First-principles data

Q: What does r2SCAN give for CaMg15B144N16 [R3m]?
A: The volume per atom is 8 A^3/atom.

Task: estimate the r2SCAN result for LaMg6Sn2 [C2/m].
Answer: volume per atom 25 A^3/atom